DFT results

Q: What does HSE06+D3 give for monoclinic ordered Mg<sub>0.5</sub>Cd<sub>0.5</sub>Cl<sub>2</sub> in P2/m?
A: The volume is 23.0 Å³ per atom.

Task: estimate the HSE06 result for orthorhombic K<sub>3</sub>B<sub>2</sub>As<sub>3</sub> in Cmcm.
Answer: volume 28.3 Å³ per atom